Within r2SCAN ΔSCF on r2SCAN+rVV10 geometries, a surface Zr atom (bonded to 6 O, and to Cl of the adsorbate; 1.5 Å below the adsorbate-free surface's top heavy atom; one of 2 alike) beside the adsorbed product of the step O-H* + HfCl4 → O-HfCl3* + HCl on hydroxylated m-ZrO$_2$(-111) slab with 4.5 bridge-bonded OH per nm² of surface (at a coverage of 0.75/nm²) (remark: its lab check passed, but had no case like this; the product may have lower forms; less sure for a transition metal in a compound) is found to have a Zr 3d5/2 binding energy shift relative to the substrate peak of -0.14 eV, a Zr 3d5/2 initial-state shift vs. the substrate line of -0.20 eV and a final-state component of the Zr 3d5/2 CLS (referenced to the substrate line) of 0.06 eV.